First-principles data

formula	case	theory	remark	piezoelectric strain constant d33 [pm/V]	piezoelectric strain constant d31 [pm/V]	piezoelectric strain constant d15 [pm/V]	d33,f piezo coefficient of a clamped thin film (c-axis direction) [pm/V]
wurtzite-type GaN with calcium substituted on 12.5% and zirconium on 12.5% of the cation sites	0 GPa, Ga36Ca6Zr6N48 quasirandom supercell, single configuration, one polar domain	HSE06	the same calculation in r2SCAN+rVV10 missed its lab check	8.7	-3.5	-3.3	5.59
wurtzite ZnO with Cd on 33.3% of the cation sites	stress-free, one quasi-random Zn32Cd16O48 cell, single domain	HSE06	the same calculation in r2SCAN+rVV10 missed its lab check	14.9	-7.0	-13.2	7.12